First-principles data

- tetragonal Zr$_{2}$Ti$_{4}$CrN$_{7}$ [I4/mmm, no. 139], vanadium atom occupying a Ti lattice site (site 2 of 2), 12.5% V: PBEsol+DMFT (remark: not the ground state) largest lasting moment of a d shell in the paramagnet 2.226 μB, largest instantaneous moment of a d shell 2.717 μB
- orthorhombic silicon monoselenide (SiSe) [Cmc2$_{1}$, no. 36], two-dimensional crystal, 1 layer: HSE06+D3 (remark: doubtful) electron effective mass 0.21 electron masses
- kesterite CZTSe [I$\bar{4}$, no. 82], Pd$_\text{Sn}$, 1 in 4: HSE06 theoretical widest gap near the Fermi level 0.254 eV, theoretical gap between filled and empty levels 0.000 eV; vs observed: undoped Cu2ZnSnSe4 (tetragonal, I-4): band gap 1.0 eV
- CaNi4Si6 [I-42m], (001) surface, 4.2 Å film: HSE06 work function 4.8 eV